Computed values

Y/Ta co-substituted Pca2₁ ZrO₂ (Y on 6.25% of cation sites, Ta on 6.25% of cation sites), stress-free, one quasi-random Zr28Y2Ta2O64 cell, single domain, axis 1 the long one and 3 along the polarization as counted from fluorite / r2SCAN+rVV10 (remark: not checked against measurements) / stiffness coefficient C44: 86 GPa / stiffness coefficient C55: 87 GPa / stiffness coefficient C66: 123 GPa
Pca21-phase ZrO₂ doped with 6.25% La and 6.25% Ga (cation-site basis) and containing 3.12% compensating O vacancies (O-site basis), stress-free, one quasi-random Zr28La2Ga2O62 cell, single domain, axis 1 the long one and 3 along the polarization as counted from fluorite / r2SCAN+rVV10 (remark: not checked against measurements; the polar phase is strongly distorted) / stiffness coefficient C44: 50 GPa / stiffness coefficient C55: 43 GPa / stiffness coefficient C66: 63 GPa